Calculated properties

4H-SiC [P63mc], Sb on C's site, 4H polytype, hexagonal (h) C site, charge +1; HSE06 (partly with r2SCAN force constants) + T-matrix (remark: not checked against measurements; the defect's scattering is probably a little low; a weak resonance can come from the cell's size; from a small supercell, whose images affect the defect strongly); frequency of resonant phonon scattering 4.1 THz